DFT results

Crystal; Space group; System; Method; Remark; E_surf [J/m^2]; expt.
Fe2PtNi; R-3m; (11-20) surface, 7.8 Å film; r²SCAN; -; 2.0; -
YAu2Ga2; I4/mmm; (100) surface, 4.0 Å film; r²SCAN; -; 1.1; -
TiMo; Pmmn, orthorhombic; (100) face, 6.6 Å film; r²SCAN; -; 2.4; -
Fe2Co3; R-3m, rhombohedral; (0001) face, 8.1 Å film; WC; doubtful: it includes the strain energy of another functional's geometry; 3.0; -
Ag3InSn2; Cmcm, orthorhombic; (010) face, 8.5 Å film; r²SCAN; -; 0.7; -
Cd4SnSe5; I4/mmm, tetragonal; (100) face, 4.0 Å film; HSE06; doubtful: it includes the strain energy of another functional's geometry; 0.2; -
Mg2RhAu; Fm-3m, cubic; (110) face, 4.5 Å film; r²SCAN+SOC; -; 1.2; -
Na2PdH6; Fm-3m, cubic; (111) face, 8.3 Å film; PET-OMat-S (machine-learned potential); -; 0.1; -
LaYPt2; Amm2; (010) surface, 3.8 Å film; r²SCAN+D3(BJ)-ATM; -; 1.2; -
RbBrF2; R-3m, rhombohedral; (11-20) face, 9.1 Å film; r²SCAN+D3(BJ); -; 0.2; -
anatase titanium dioxide; I41/amd, tetragonal; (101) face, 14.0 Å film; HSE06; -; 0.6; TiO2 (anatase, I41/amd): mean surface energy = 0.74 J/m² (anhydrous surface)
La2CoSi; R3m; (11-20) surface, 10.1 Å film; r²SCAN; -; 1.0; -
FeNiZn2; P4/mmm, tetragonal; (110) face, 7.4 Å film; PET-OMat-S (machine-learned potential); -; 1.6; -
SnS; P4/nmm; (001) surface, 11.5 Å film; optB86b-vdW; doubtful: it includes the strain energy of another functional's geometry; 0.3; -
CaCuBi; P4/nmm, tetragonal; (100) face, 11.3 Å film; r²SCAN; -; 0.7; -
Fe4Zn3; I4/mmm; (101) surface, 8.6 Å film; r²SCAN; -; 1.9; -
VPt7; I4/mmm, tetragonal; (100) face, 9.7 Å film; MEAM (force field); -; 2.4; -
C11b molybdenum digermanide; -; (100) face, 6.6 Å film; PBEsol; -; 2.2; -
Au7Ag5; C2/m; (010) surface, 13.0 Å film; EAM (force field); -; 1.2; -
CaAu2GaGe; P4/nmm, tetragonal; (100) face, 4.3 Å film; PBEsol; -; 0.8; -
Sc5GaTe4; I4/m, tetragonal; (110) face, 12.9 Å film; mBEEF; doubtful: it includes the strain energy of another functional's geometry; 0.5; -
BaScAuTe3; P21/m, monoclinic; (010) face, 13.0 Å film; LDA; doubtful: it includes the strain energy of another functional's geometry; 0.6; -
AcBr2I; Cmcm; (100) surface, 9.6 Å film; r²SCAN+SOC; doubtful: it includes the strain energy of another functional's geometry; 0.3; -
Mg2La3Au3Sn; Amm2; (010) surface, 6.5 Å film; HSE06; doubtful: it includes the strain energy of another functional's geometry; 1.1; -
ordered ZnS0.8Te0.2; I-4, tetragonal; (100) face, 4.3 Å film; HSE06; -; 0.7; -
CrB-type YGe; -; (100) face, 10.6 Å film; r²SCAN; -; 1.6; -
YScPd; Pnma, orthorhombic; (001) face, 12.5 Å film; MACE-MPA-0 (machine-learned potential); -; 1.0; -
TiTaO4; P21/c, monoclinic; (010) face, 9.4 Å film; HSE06; doubtful: it includes the strain energy of another functional's geometry; 1.1; -
Au4InSnSb2; I4/mmm, tetragonal; (100) face, 5.6 Å film; MACE-MPA-0 (machine-learned potential); -; 0.4; -
Ba2SrSb2; P-3m1, trigonal; (11-20) face, 8.6 Å film; SevenNet-0 (machine-learned potential); -; 0.3; -
Sc5Sb4S; I4/mmm, tetragonal; (100) face, 8.1 Å film; optB88-vdW; doubtful: it includes the strain energy of another functional's geometry; 1.1; -
MnGaSn; I4/mmm, tetragonal; (001) face, 12.2 Å film; r²SCAN; doubtful; 0.7; -